DFT results

When Ge(Al) in α-aluminium oxide (R-3c) (charge 0, spin 1/2, about C3 symmetry, nucleus: Al with 6 O at 1.84 to 1.99 Å, 3.46 Å from the atom with the most spin, mean of 3 alike) is calculated with DD-PBE0 on HSE06 geometries (remark: this charge is never the stable one; the isotropic part lacks core polarization), the isotropic component of the aluminum-27 hyperfine interaction is 2.73 MHz and the b(²⁷Al) = (A∥ − A_iso)/2 is 0.73 MHz. We ran DFT-HSE06 on V(Al) in wurtzite aluminium nitride (P63mc) (charge -2, spin 1/2, about Cs symmetry, nucleus: Al with 4 N at 1.88 to 1.90 Å, 4.62 Å from the atom with the most spin, mean of 2 alike) (remark: the isotropic part lacks core polarization) and found that its isotropic component of the aluminum-27 hyperfine interaction is 1.04 MHz and its b(²⁷Al) = (A∥ − A_iso)/2 is 1.08 MHz.